Calculations on Cd3Pb2Se4Te in Cm, monoclinic with PBE yield a mean distance from the Pb site to its 4 nearest neighbours of 3.032 Å.
Calculations on the tin lead silicide SnPbSi in Cm, monoclinic with PBE yield a mean distance from the Pb site to its 4 nearest neighbours of 2.858 Å.
Calculations on Pb4SSe2Te in Pm with PBE yield a mean distance from the Pb site to its 4 nearest neighbours of 3.041 Å.
Calculations on PbGeO2 in Cm, monoclinic with rev-vdW-DF2 yield a mean distance from the Pb site to its 4 nearest neighbours of 2.437 Å.
Calculations on the lead silicide Pb2Si3 in Cm, monoclinic with PBEsol yield a mean distance from the Pb site to its 4 nearest neighbours of 2.699 Å.
With PBE, we obtain for SnGe7Pb4 in Cm, monoclinic a mean distance from the Pb site to its 4 nearest neighbours of 2.798 Å.
With r²SCAN, we obtain for Pb3ZnS3Se in Pm a mean distance from the Pb site to its 4 nearest neighbours of 2.895 Å.
Calculations on the zinc lead tin oxide ZnPbSn2O6 in Cm, monoclinic with PBE yield a mean distance from the Pb site to its 4 nearest neighbours of 2.418 Å.